We ran r²SCAN+rVV10 on the reaction Zr* + F* + C2H6(g) → Zr(C2H5)* + HF(g) at a top Zr atom (originally bonded to 6 F; already out on the surface, 6.4 Å from its lattice site) on fluorinated monoclinic ZrO2(-111), with 18.0 F per nm² (in a rebuilt form of the surface, 1.33 nm² cell) (remark: not checked against measurements; includes a rearrangement of the surface; the surface has many rebuilt forms, and lower ones may exist; the surface is metastable, as it has a lower form) and found that its ΔE_rxn for the ligand-uptake step is 2.26 eV.

When the reaction Al* + F* + HBr(g) → AlBr* + HF(g) at a top Al atom (originally bonded to 3 F and 3 O) on fluorine-passivated α-Al2O3(0001) with 10.2 fluorine atoms per nm² (reconstructed surface, 1.37 nm² cell) is calculated with RPBE//r²SCAN+rVV10 (remark: not checked against measurements; the surface has many rebuilt forms, and lower ones may exist), the ΔE_rxn for the ligand-uptake step is 0.04 eV.

When the reaction Ba(CO)* + CO(g) → Ba(CO)2* at a top Ba atom (originally bonded to 7 F) on BaF2(111) (1.48 nm² supercell) is calculated with ωB97M-V//r²SCAN+rVV10 (remark: not checked against measurements; a state may be metastable), the ΔE_rxn for the ligand-uptake step is -0.15 eV.

We ran RPBE//r²SCAN+rVV10 on the reaction Fe* + Hhfac(g) → Fe(hfac)* + 0.5 H2(g) at the added Fe atom (originally bonded to 4 Fe) on Fe(110) carrying one adatom (1.44 nm² supercell) (remark: not checked against measurements) and found that its ΔE_rxn for the ligand-uptake step is -0.42 eV.

When the reaction Ca* + Htfac(g) → Ca(tfac)* + H* (on O) (tfac = trifluoroacetylacetonate) at a top Ca atom (originally bonded to 5 O) on bare CaO(100) surface (1.37 nm² supercell) is calculated with ωB97M-V//r²SCAN+rVV10 (remark: not checked against measurements), the ΔE_rxn for the ligand-uptake step is -2.70 eV.

We ran HSE06-D3(BJ)//r²SCAN+rVV10 on the reaction In* + F* + Htfac(g) → In(tfac)* + HF(g) (tfac = trifluoroacetylacetonate) at a top In atom (originally bonded to 6 F) on InF3(01-12) (1.17 nm² supercell) (remark: not checked against measurements) and found that its ΔE_rxn for the ligand-uptake step is -0.41 eV.

When the reaction Ti(tfac)3* + Htfac(g) → Ti(tfac)4* + H* (on O) (tfac = trifluoroacetylacetonate) at a top Ti atom (originally bonded to 5 O) on uncovered (110) surface of TiO2 in the rutile structure (1.15 nm² supercell) is calculated with RPBE//r²SCAN+rVV10 (remark: not checked against measurements; a state may be metastable; crowded by its periodic images; sensitive to the slab's thickness), the ΔE_rxn for the ligand-uptake step is 0.76 eV.

When the reaction Sn* + F* + CH3COOH(g) → Sn(CH3COO)* + HF(g) at a top Sn atom (originally bonded to 6 F) on SnF4(001) (1.65 nm² supercell) is calculated with rev-vdW-DF2//r²SCAN+rVV10 (remark: not checked against measurements), the ΔE_rxn for the ligand-uptake step is -0.33 eV.

When the reaction MgCl2* + DME(g) → MgCl2(DME)* (DME = 1,2-dimethoxyethane) at a top Mg atom (originally bonded to 5 O) on bare MgO(100) (1.41 nm² cell) is calculated with ωB97M-V//r²SCAN+rVV10 (remark: not checked against measurements; a state may be metastable), the ΔE_rxn for the ligand-uptake step is -1.38 eV.

We ran HSE06-D3(BJ)//r²SCAN+rVV10 on the reaction Si(tfac)3* + Htfac(g) → Si(tfac)4* + H* (on O) (tfac = trifluoroacetylacetonate) at a top Si atom (originally bonded to 4 O) on amorphous SiO2 with 1.4 free OH per nm² (1.45 nm² cell) (remark: not checked against measurements; a state may be metastable; another Si also takes a fifth neighbour, which the equation doesn't show; crowded by its periodic images; one patch of a glass that a learned potential made; the site is in a strained three-membered ring; the surface is metastable, as it has a lower form) and found that its ΔE_rxn for the ligand-uptake step is -0.65 eV.

We ran r²SCAN+rVV10 on the reaction Ge* + Hacac(g) → Ge(acac)* + H* (on O) at a top Ge atom (originally bonded to 5 O) on bare rutile GeO2(110) (1.43 nm² cell) (remark: not checked against measurements; sensitive to the slab's thickness) and found that its ΔE_rxn for the ligand-uptake step is -2.69 eV.

We ran RPBE//r²SCAN+rVV10 on the reaction Mn(CNCH3)* + CNCH3(g) → Mn(CNCH3)2* at a top Mn atom (originally bonded to 5 Cl) on MnCl2(10-14) (1.58 nm² supercell) (remark: not checked against measurements; a state may be metastable) and found that its ΔE_rxn for the ligand-uptake step is 0.02 eV.

We ran rev-vdW-DF2//r²SCAN+rVV10 on the reaction YH2* + F* + H2(g) → YH3* + HF(g) at a top Y atom (originally bonded to 3 O and 3 F) on Y2O3(111) (bixbyite, Ia-3, fluorinated surface, 3.1 F/nm²) (1.94 nm² supercell) (remark: not checked against measurements) and found that its ΔE_rxn for the ligand-uptake step is 2.37 eV.

We ran RPBE//r²SCAN+rVV10 on the reaction Zr* + PEt3(g) → Zr(PEt3)* at a top Zr atom (originally bonded to 6 F) on β-ZrF4 (100) surface (1.54 nm² supercell) (remark: not checked against measurements) and found that its ΔE_rxn for the ligand-uptake step is -0.28 eV.